DFT results

compound  symmetry  case  method  computed smallest direct gap [eV]  observed
Pb2SbI  P3m1  -  GW (G0W0 from PBE)  0.720  -
Ge3Si5  Cmm2  -  AM05  0.344  -
wurtzite magnesium telluride  No. 186  (0001)-plane biaxial strain: +1%, cell clamped out of plane  HSE06  3.008  unstrained MgTe (β, wurtzite, P63mc): band gap = 3.49 eV (direct)
Ba₂SnTiO₆  No. 123  -  PBE  2.120  -
ordered Sr₀.₅Ca₀.₅Te  No. 123  -  HSE06@PBE  2.498  -
HfZrS4  P2/m  +2.25% shear strain between [010] and [100]  PBE+D3(BJ)  0.901  -
wurtzite aluminium antimonide  -  -  GW (G0W0 from PBE)  1.663  AlSb (F-43m): smallest direct gap = 2.22 eV (single crystal, 300 K, p-type, electroreflectance)
BiSb₃Te₆  -  2D sheet  PBE0@PBE  1.884  -